Within TASK, a near-interface Ge vacancy in Al₂O₃/Ge(001) (4-fold Ge-coordinated site in Ge, 4.7 Å away from interface 1, where the upper Ge(001) face meets Al₂O₃) (remark: one site in one model; one charge is only metastable; not converged with the cell's size; the same calculation in HSE06 missed its lab check) is found to have a defect level (+1/0) above E_V of germanium of -0.43 eV, a defect level (0/-2) above E_V of germanium of -0.02 eV and a defect level (-1/-2) above E_V of germanium of -0.09 eV.
Within HISS, the Ge-Ge + F complex at a regular bond near the nitrided GeO₂/Ge(001) interface (1.1 Å deep in Ge, measured from interface 2) (remark: one site in one model; the passivant doesn't stay bonded at the defect; the same calculation in HSE06 missed its lab check) is found to have a defect level (+1/-1) above E_V of germanium of 0.53 eV.
a near-interface Ge vacancy in HfO₂/Ge(001) (4-fold Ge-coordinated site in Ge, 3.2 Å away from interface 1, where the upper Ge(001) face meets HfO₂) was studied in TASK (remark: one site in one model; a metastable level in HSE06; includes a wider rearrangement of the stack; not converged with the cell's size; the same calculation in HSE06 missed its lab check), where its defect level (0/-1) above E_V of germanium equals 0.57 eV.
interstitial H near the interface of pseudomorphic Ge on Si(001) (5.8 Å into the Ge from interface 1, bonded to 2 Ge at charge +1, bonded to 1 Ge at charge -1) was studied in TASK (remark: one site in one model; a metastable level in HSE06; a charge may be bound only by the small cell; the same calculation in HSE06 missed its lab check), where its defect level (+1/0) above E_V of germanium equals 0.18 eV.